{"formula": "CmPO4", "sg": "P21/c", "xc": "DFT-r2SCAN", "energy above hull [meV/atom]": 0.0, "cohesive energy [eV/atom]": 6.25, "density [g/cm³]": 7.77, "net moment [μB per formula unit]": 0.00, "formation energy with spin-orbit coupling [eV/atom]": -3.139}
{"formula": "CdTi(SO4)3", "sg": "R3c", "xc": "DFT-r2SCAN", "energy of formation [eV/atom]": -1.8}
{"formula": "V3Mo2Cr", "sg": "Cmmm", "xc": "DFT-r2SCAN", "mean Bader basin volume (V) [Å³]": 11.1, "mean Bader basin volume (Mo) [Å³]": 17.9, "mean Bader basin volume (Cr) [Å³]": 14.0}
{"formula": "Ge(SH)2S", "sg": "Imm2", "xc": "r2SCAN+rVV10", "distance to the next valence band [eV]": 0.39}
{"formula": "Na2CeNpSe4", "sg": "P2/m", "xc": "r2SCAN+rVV10", "energy of formation [eV/atom]": -1.8}
{"formula": "Mg2CuAu", "sg": "Fm-3m", "xc": "DFT-r2SCAN", "mean Bader basin volume (Mg) [Å³]": 5.7, "mean Bader basin volume (Cu) [Å³]": 21.1, "mean Bader basin volume (Au) [Å³]": 32.7}
{"formula": "NaTl2InBr6", "sg": "R-3", "xc": "r2SCAN+rVV10", "energy of formation [eV/atom]": -1.1}
{"formula": "ScPd8Cu2", "sg": "C2/m", "xc": "DFT-r2SCAN", "volume [Å³/atom]": 15}